Computed values

LaAgO2 (R-3m)
functional: r2SCAN
mh (∥ ab): 3.3 m₀
mh* along c: 4.9 m₀

C4H9N9O5 (P-1)
functional: r2SCAN+rVV10
hole effective mass at 2 degrees from the crystallographic a direction: 9.1 m₀

K3NaO(NO2)2 (Immm)
functional: r2SCAN
effective hole mass parallel to b: 0.90 m₀

LiSr3Be3(BO3)3F4 (R3m)
functional: r2SCAN
mh (∥ ab): 2.1 m₀
mh* along c: 2.1 m₀

BaPdP (P2_1/c)
functional: r2SCAN+rVV10
effective hole mass parallel to b: 0.13 m₀
hole effective mass at 6° from the c axis: 0.21 m₀
hole effective mass at 6° from the a* axis: 2.5 m₀

AgPd2F5 (C2/m)
functional: r2SCAN
mh* along c: 0.46 m₀
effective mass of holes normal to the (100) plane: 30 m₀

AgMnScCl6 (P-31c)
functional: r2SCAN+U
mh (∥ ab): 2.7 m₀
mh* along c: 2.8 m₀

Rb3GdSb2O6 (P-3m1)
functional: r2SCAN
mh (∥ ab): 0.95 m₀
mh* along c: 1.5 m₀